Simulation summary

1. beta-Ga2O3 (space group C2/m), Li on Ga's site next to N on O's site, charge 0, spin 1/2, on the O site with 3 Ga at a mean 1.91 Å and the Ga site with 6 O at a mean 2.00 Å, about C1 symmetry, nucleus: Ga with 4 O at 1.80 to 1.96 Å, 2.78 Å from the atom with the most spin: PBEsol on HSE06 geometries e²qQ/h for ⁶⁹Ga 42.9 MHz, spin density integrated over the atom's Voronoi cell 0.001 electrons
2. wurtzite GaN (space group P63mc), As on N's site next to F on N's site, charge +1, spin 1/2, about C1 symmetry, nucleus: Ga with 4 N at 1.94 to 1.96 Å, 3.15 Å from the atom with the most spin: hybrid DFT (HSE06) (remark: this charge is never the stable one) e²qQ/h for ⁶⁹Ga 5.48 MHz, electric field gradient asymmetry parameter 0.69, spin density integrated over the atom's Voronoi cell 0.007 electrons, s-projected spin magnetization within the atom's PAW sphere 0.002 electrons, N_p↑ − N_p↓ in the atom's PAW sphere 0.004 electrons, d-orbital spin population in the atom's PAW sphere 0.002 electrons